Calculated properties

Crystal; Space group; Case; Method; Remark; Result
IrRhCo2; I-4m2; -; GGA-PBEsol; -; total magnetic moment per atom 0.5 Bohr magnetons per atom
NaSO2Br (010) surface; P21/m; thickness t = 8.2 Å; GGA-PBEsol; -; E_surf 0.1 J m⁻²
Pd5Se2; P-1; iodine substitutional on selenium, substituted fraction x = 1/8; OFR2; -; DOS within ~0.4 eV of EF 0.660 states/eV per atom
Ba3CaMg2; P4/mmm; neutral Ca vacancy, 24-atom cell; vdW-DF-C09; -; DOS within ~0.4 eV of EF 1.048 states/eV per atom
HfZr3Zn8; P3m1; neutral vacancy on the zinc sublattice (site 1 of 4), 36 atoms/cell; r²SCAN; -; DOS within ~0.4 eV of EF 0.919 states/eV per atom
La6Ge2AsTe3; P-1; neutral vacancy on the tellurium sublattice (site 2 of 2), 36 atoms/cell; HSE12s; -; DOS within ~0.4 eV of EF 0.321 states/eV per atom
CdHgZn6Te8; Cm; neutral vacancy on the tellurium sublattice (site 2 of 8), 32-atom cell, chemical potentials of the pure elements; r²SCAN; -; formation energy E_f 3.2 eV
Zn8S2TeSe5; Pm; -; evGW@r²SCAN; -; "strong-absorption onset (α = 10 μm⁻¹) 4.087 eV; R(589 nm) 19.17 %; index of refraction at 589 nm 2.558; extinction coefficient at 589 nm 0.000; index of refraction at 193 nm 3.210; extinction coefficient at 193 nm 1.350"
4Hb-TaSe2; P63/mmc; Si substituting for Se (site 1 of 2), 1 in 24; HSE12s; -; DOS within ~0.4 eV of EF 0.445 states/eV per atom
FeCo8Ni3; P-31m; -; r²SCAN+rVV10; -; total magnetic moment per atom 1.6 Bohr magnetons per atom
MgTe2 (010) surface; Pnnm; thickness t = 14.1 Å; GGA-PBEsol; -; electron affinity (EA) 4.1 eV
ZrCuGeAs; P4/nmm; -; r²SCAN; -; volume 17 A^3/atom
Ta3W2Mo3; Immm; -; EAM (force field); without LO-TO splitting; top zone-centre optical mode 238 cm-1
Zr5GeSb3; P63/mcm; Ga substituting for Ge, 1 in 4; optPBE-vdW; -; DOS within ~0.4 eV of EF 0.479 states/eV per atom
YSc4 (110) surface; I4/mmm; thickness t = 9.3 Å; r²SCAN+SOC; -; E_surf 1.1 J m⁻²
Hf2Au3Cu (110) surface; P4mm; thickness t = 4.9 Å; GGA-PBEsol; -; E_surf 1.4 J m⁻²
V6GaRh; Pm-3; -; BLYP; -; DOS within ~0.4 eV of EF 1.168 states/eV per atom
Y4TaN5; I4; (110) surface, 15.8 Å film; HSEsol; -; calculated bandgap 0.0 eV
CaGa2SiN4; I-42m; -; PET-OMat-S (machine-learned potential); -; formation energy per atom -0.8 eV/atom
ZrSbSe; C2/m; lead substitutional on antimony, substituted fraction x = 1/10; r²SCAN+SOC; -; DOS within ~0.4 eV of EF 0.209 states/eV per atom
WRh8 (110) surface; I4/mmm; thickness t = 11.4 Å; r²SCAN; -; "average nearest-neighbor distance 2.632 angstrom; film thickness measured between the outermost atomic centers 9.381 angstrom; shortest interatomic distance d_min 2.615 angstrom"
Hf4AuGaN2; P-6m2; Ge substituting for Ga, 1 in 4; r²SCAN; -; DOS within ~0.4 eV of EF 0.321 states/eV per atom
Ba4BO7; P1; close pair; LC-ωPBE; doubtful: it includes the strain energy of another functional's geometry; pair interaction energy E_int (negative values indicate attraction) 5.285 eV
InSnI3 (001) surface; C2/m; thickness t = 11.6 Å; HISS+SOC; -; calculated bandgap 2.3 eV